HSE12s gives SrCaPt3Zn (R3m) a density of states N(E) averaged over approximately E_F ± 0.4 eV of 0.274 states/eV per atom and an ω_max(Γ) of the simulation cell of 218.8 cm^-1.
PBEsol predicts that MgPt2In (Fm-3m) has a mean atomic volume of 16.5 Å³ per atom.